Computed values

## SiF2N(CH3)2* → SiFN(CH3)2* + F* on the Si/Ti-terminated C54-TiSi2(131) surface (lattice parameters a < b < c)
rev-vdW-DF2 results
silicon-fluorine distance in the activated complex (bond being broken): 2.17 Å
magnitude of the imaginary frequency at the transition state in the rigid-slab approximation: 153 cm^-1
net QTAIM charge on the adsorbate in the transition state: -0.61 e
ZPE correction to Ea,fwd: -0.02 eV

## the reaction SiF3CH3* → SiF2CH3* + F* on Si-terminated HfSi(210) (axes b < c < a)
rev-vdW-DF2 results
remark: DFT didn't follow the whole path
silicon-fluorine distance in the activated complex (bond being broken): 2.22 Å
magnitude of the imaginary frequency at the transition state in the rigid-slab approximation: 73 cm^-1
net QTAIM charge on the adsorbate in the transition state: -0.83 e
ZPE correction to Ea,fwd: -0.05 eV